According to MS0, Nb substituting for Ti in TiCoNi2Al4 [P4/mmm] (1 in 4) has a DOS within ~0.4 eV of E_F of 0.524 states/eV per atom. At the PBEsol level, a substitutional Ni impurity at the Pt site (Ni_{Pt}) (next to 8 Pt and 4 V) in V2Pt3 [I4/mmm, #139] (1 in 15) shows a DOS within ~0.4 eV of E_F of 0.815 states/eV per atom. At the r2SCAN level, a substitutional Cl impurity at the B site (ClB) in Ta3B2 [P4/mbm, #127] (1 in 12) shows a DOS within ~0.4 eV of E_F of 0.241 states/eV per atom. According to HSE06, La4PtZn3 [P4/mmm, #123] has a DOS within ~0.4 eV of E_F of 0.704 states/eV per atom. According to HSE06, Ta3Fe [Pm-3n, #223] has a DOS within ~0.4 eV of E_F of 0.495 states/eV per atom. According to HSE06, a substitutional In impurity at the Mg site (InMg) in CaMgLaAg [P4mm, #99] (1 in 8) has a DOS within ~0.4 eV of E_F of 0.688 states/eV per atom. According to rMS-RPBEl, Pb substituting for Si in Sc5Si3 [P63/mcm] (1 in 12) has a DOS within ~0.4 eV of E_F of 0.619 states/eV per atom. According to HSE06, a substitutional Au impurity at the Ir site (AuIr) in Y5Ir3 [P63/mcm, #193] (1 in 12) has a DOS within ~0.4 eV of E_F of 0.606 states/eV per atom. At the LDA level, W substituting for In in Nb3In [Pm-3n] (1 in 8) shows a DOS within ~0.4 eV of E_F of 1.185 states/eV per atom. According to PBEsol, W substituting for Nb in NbIr [P4/mmm] (4.17% W) has a DOS within ~0.4 eV of E_F of 0.801 states/eV per atom. At the r2SCAN level, a neutral missing Mo atom (VMo) (site 5 of 8) in WMo9Ge4Si2 [P1, #1] (32-atom cell) shows a DOS within ~0.4 eV of E_F of 0.564 states/eV per atom. According to HSE12s, MgAg2Sn [P4/mmm, #123] has a DOS within ~0.4 eV of E_F of 0.260 states/eV per atom.